m-zirconia, F substituting for O complexed with Nb substituting for Zr, charge +1, spin 1/2, on the O site with 3 Zr at a mean 2.09 Å, about C1 symmetry, nucleus: Zr with 7 O at 2.05 to 2.31 Å, 3.5 Å from the atom with the most spin; PBEsol on HSE06 geometries (remark: hardly checked against measurements for such a metal; the isotropic part is numerically unsure by about 3 MHz; the isotropic part lacks core polarization); ⁹¹Zr isotropic hyperfine coupling constant: -5.98 MHz
HfZrO4 (Pc), La on Hf's site next to Ta on Hf's site, polar orthorhombic phase, Hf and Zr in alternate (001) planes, charge +1, spin 1/2, about C1 symmetry, nucleus: Zr with 7 O at 2.01 to 2.33 Å, 2.1 Å from the atom with the most spin; r2SCAN on HSE06 geometries (remark: a lower, rearranged state exists; the isotropic part is numerically unsure by about 3 MHz; the isotropic part lacks core polarization; in a test radical the isotropic part was over 25% off the all-electron value); ⁹¹Zr isotropic hyperfine coupling constant: 11.9 MHz